First-principles data

* CaFeCuC (P4/nmm, no. 129): r2SCAN Re(ε) at 633 nm -3.1, ε″(633 nm) 14
* Fe2ZnC (R3m): r2SCAN Re(ε) at 633 nm -0.02, ε″(633 nm) 23
* Co3Ni (Pmm2): r2SCAN Re(ε) at 633 nm -9.5, ε″(633 nm) 35
* La7In3N2 (Cmmm, no. 65): r2SCAN Re(ε) at 633 nm -5.5, ε″(633 nm) 19
* PbSe2 (I4/mcm, no. 140): r2SCAN+rVV10 Re(ε) at 633 nm 14, ε″(633 nm) 8.0
* Au5GaBi (P4/mmm, no. 123): r2SCAN Re(ε) at 633 nm -17, ε″(633 nm) 18
* Nb3CSe3 (P21/m): r2SCAN Re(ε) at 633 nm 2.8, ε″(633 nm) 19
* YNiPd2Ga4 (R-3m, no. 166): r2SCAN Re(ε) at 633 nm -2.4, ε″(633 nm) 14
* BiIr4S8 (C2/m, no. 12): r2SCAN Re(ε) at 633 nm 19, ε″(633 nm) 11
* Y3Ta2N6 (I4/mmm, no. 139): r2SCAN Re(ε) at 633 nm 6.2, ε″(633 nm) 1.8
* IrCuAl2 (Cmme, no. 67): r2SCAN Re(ε) at 633 nm 17, ε″(633 nm) 27
* Ca2Pt9Al16 (Immm, no. 71): r2SCAN Re(ε) at 633 nm -7.4, ε″(633 nm) 13